Simulation summary

With r²SCAN+rVV10, we obtain for amorphous Ta58Bi19Ti16Ba7 oxide (remark: a learned potential made the glass) a 300 K min. thermal conductivity (Cahill-Pohl) of 0.70 W/mK, a high-temperature k_min from the Cahill model of 0.75 W/mK, a longitudinal sound velocity vl of 3.81 km s⁻¹ and a vT of 2.04 km s⁻¹.
Calculations on amorphous Si62B21Zr17 oxide with r²SCAN+rVV10 (remark: a learned potential made the glass) yield a 300 K min. thermal conductivity (Cahill-Pohl) of 0.95 W/mK, a high-temperature k_min from the Cahill model of 1.1 W/mK, a longitudinal sound velocity vl of 5.23 km s⁻¹ and a vT of 3.02 km s⁻¹.
With r²SCAN+rVV10, we obtain for amorphous Ge31Si13In12Se44 (remark: a learned potential made the glass; its conductivities tend to be high) a 300 K min. thermal conductivity (Cahill-Pohl) of 0.40 W/mK, a high-temperature k_min from the Cahill model of 0.41 W/mK, a longitudinal sound velocity vl of 3.12 km s⁻¹ and a vT of 1.72 km s⁻¹.
With r²SCAN+rVV10, we obtain for amorphous Al56Hf44 oxide (remark: a learned potential made the glass) a 300 K min. thermal conductivity (Cahill-Pohl) of 1.1 W/mK, a high-temperature k_min from the Cahill model of 1.3 W/mK, a longitudinal sound velocity vl of 5.62 km s⁻¹ and a vT of 3.02 km s⁻¹.
Calculations on amorphous Al0.61Ti0.29La0.1O1.65 with r²SCAN+rVV10 (remark: a learned potential made the glass) yield a 300 K min. thermal conductivity (Cahill-Pohl) of 1.3 W/mK, a high-temperature k_min from the Cahill model of 1.5 W/mK, a longitudinal sound velocity vl of 6.75 km s⁻¹ and a vT of 3.63 km s⁻¹.
Calculations on amorphous O-Hf-Ti (16.7 at.% Hf and 16.7 at.% Ti, balance O) with r²SCAN+rVV10 (remark: a learned potential made the glass) yield a 300 K min. thermal conductivity (Cahill-Pohl) of 1.0 W/mK, a high-temperature k_min from the Cahill model of 1.2 W/mK, a longitudinal sound velocity vl of 5.32 km s⁻¹ and a vT of 2.86 km s⁻¹.
Calculations on amorphous carbon-hydrogen (57 at.% C and 43 at.% H, ρ = 2.481 g/cm³) with r²SCAN+rVV10 (remark: a learned potential made the glass; the glass is under strong stress) yield a 300 K min. thermal conductivity (Cahill-Pohl) of 2.1 W/mK, a high-temperature k_min from the Cahill model of 5.9 W/mK, a longitudinal sound velocity vl of 14.0 km s⁻¹ and a vT of 8.16 km s⁻¹.
Calculations on amorphous Zr31Hf28Ta23Ti18 oxide with r²SCAN+rVV10 (remark: a learned potential made the glass) yield a 300 K min. thermal conductivity (Cahill-Pohl) of 0.93 W/mK, a high-temperature k_min from the Cahill model of 1.0 W/mK, a longitudinal sound velocity vl of 4.93 km s⁻¹ and a vT of 2.54 km s⁻¹.
Calculations on amorphous GaInOx (Ga:In = 66:34) with r²SCAN+rVV10 (remark: a learned potential made the glass) yield a 300 K min. thermal conductivity (Cahill-Pohl) of 1.0 W/mK, a high-temperature k_min from the Cahill model of 1.1 W/mK, a longitudinal sound velocity vl of 5.42 km s⁻¹ and a vT of 2.79 km s⁻¹.
Calculations on amorphous Ta0.51Si0.19Al0.15Ti0.15O2.18 with r²SCAN+rVV10 (remark: a learned potential made the glass) yield a 300 K min. thermal conductivity (Cahill-Pohl) of 0.86 W/mK, a high-temperature k_min from the Cahill model of 0.94 W/mK, a longitudinal sound velocity vl of 4.45 km s⁻¹ and a vT of 2.53 km s⁻¹.
Calculations on amorphous Ta0.73Si0.27O2.37 with r²SCAN+rVV10 (remark: a learned potential made the glass) yield a 300 K min. thermal conductivity (Cahill-Pohl) of 0.70 W/mK, a high-temperature k_min from the Cahill model of 0.75 W/mK, a longitudinal sound velocity vl of 3.73 km s⁻¹ and a vT of 2.20 km s⁻¹.
With r²SCAN+rVV10, we obtain for amorphous Ge0.36Sb0.16Te0.31Se0.17 (remark: a learned potential made the glass; its conductivities tend to be high) a 300 K min. thermal conductivity (Cahill-Pohl) of 0.30 W/mK, a high-temperature k_min from the Cahill model of 0.30 W/mK, a longitudinal sound velocity vl of 2.51 km s⁻¹ and a vT of 1.37 km s⁻¹.
Calculations on amorphous Ag0.05Sb0.32Se0.63 with r²SCAN+rVV10 (remark: a learned potential made the glass; its conductivities tend to be high) yield a 300 K min. thermal conductivity (Cahill-Pohl) of 0.28 W/mK, a high-temperature k_min from the Cahill model of 0.28 W/mK, a longitudinal sound velocity vl of 2.34 km s⁻¹ and a vT of 1.25 km s⁻¹.
With r²SCAN+rVV10, we obtain for amorphous Se-Sb-Te (20 at.% Sb and 20 at.% Te, balance Se) (remark: a learned potential made the glass; its conductivities tend to be high) a 300 K min. thermal conductivity (Cahill-Pohl) of 0.26 W/mK, a high-temperature k_min from the Cahill model of 0.26 W/mK, a longitudinal sound velocity vl of 2.22 km s⁻¹ and a vT of 1.19 km s⁻¹.
With r²SCAN+rVV10, we obtain for amorphous C-Si-B (35 at.% Si and 30 at.% B, balance C, ρ = 2.308 g/cm³) (remark: a learned potential made the glass) a 300 K min. thermal conductivity (Cahill-Pohl) of 1.5 W/mK, a high-temperature k_min from the Cahill model of 2.2 W/mK, a longitudinal sound velocity vl of 9.58 km s⁻¹ and a vT of 5.91 km s⁻¹.
With r²SCAN+rVV10, we obtain for amorphous Hf0.65Mg0.18Al0.17O1.74 (remark: a learned potential made the glass) a 300 K min. thermal conductivity (Cahill-Pohl) of 1.0 W/mK, a high-temperature k_min from the Cahill model of 1.1 W/mK, a longitudinal sound velocity vl of 5.12 km s⁻¹ and a vT of 2.70 km s⁻¹.
With r²SCAN+rVV10, we obtain for amorphous Si0.25As0.05Se0.7 (remark: a learned potential made the glass; its conductivities tend to be high) a 300 K min. thermal conductivity (Cahill-Pohl) of 0.24 W/mK, a high-temperature k_min from the Cahill model of 0.24 W/mK, a longitudinal sound velocity vl of 2.13 km s⁻¹ and a vT of 1.12 km s⁻¹.
Calculations on amorphous Zr57Al32Nb11 oxide with r²SCAN+rVV10 (remark: a learned potential made the glass) yield a 300 K min. thermal conductivity (Cahill-Pohl) of 1.2 W/mK, a high-temperature k_min from the Cahill model of 1.4 W/mK, a longitudinal sound velocity vl of 6.28 km s⁻¹ and a vT of 3.33 km s⁻¹.
With r²SCAN+rVV10, we obtain for amorphous Hf59La24Al17 oxide (remark: a learned potential made the glass) a 300 K min. thermal conductivity (Cahill-Pohl) of 0.87 W/mK, a high-temperature k_min from the Cahill model of 0.95 W/mK, a longitudinal sound velocity vl of 4.64 km s⁻¹ and a vT of 2.48 km s⁻¹.
Calculations on amorphous Zr0.59Y0.31Ta0.1O1.9 with r²SCAN+rVV10 (remark: a learned potential made the glass) yield a 300 K min. thermal conductivity (Cahill-Pohl) of 1.0 W/mK, a high-temperature k_min from the Cahill model of 1.2 W/mK, a longitudinal sound velocity vl of 5.66 km s⁻¹ and a vT of 2.90 km s⁻¹.
With r²SCAN+rVV10, we obtain for amorphous Sb0.1Te0.21Se0.69 (remark: a learned potential made the glass; its conductivities tend to be high) a 300 K min. thermal conductivity (Cahill-Pohl) of 0.24 W/mK, a high-temperature k_min from the Cahill model of 0.24 W/mK, a longitudinal sound velocity vl of 2.10 km s⁻¹ and a vT of 1.12 km s⁻¹.
With r²SCAN+rVV10, we obtain for amorphous Ti0.73Bi0.27O1.87 (remark: a learned potential made the glass) a 300 K min. thermal conductivity (Cahill-Pohl) of 0.89 W/mK, a high-temperature k_min from the Cahill model of 0.98 W/mK, a longitudinal sound velocity vl of 4.66 km s⁻¹ and a vT of 2.49 km s⁻¹.
With r²SCAN+rVV10, we obtain for amorphous Ti0.38Ba0.31Nb0.31O1.85 (remark: a learned potential made the glass) a 300 K min. thermal conductivity (Cahill-Pohl) of 0.75 W/mK, a high-temperature k_min from the Cahill model of 0.81 W/mK, a longitudinal sound velocity vl of 4.39 km s⁻¹ and a vT of 2.24 km s⁻¹.
With r²SCAN+rVV10, we obtain for amorphous Si0.54Mg0.26Ti0.2O1.74 (remark: a learned potential made the glass) a 300 K min. thermal conductivity (Cahill-Pohl) of 1.1 W/mK, a high-temperature k_min from the Cahill model of 1.3 W/mK, a longitudinal sound velocity vl of 6.18 km s⁻¹ and a vT of 3.50 km s⁻¹.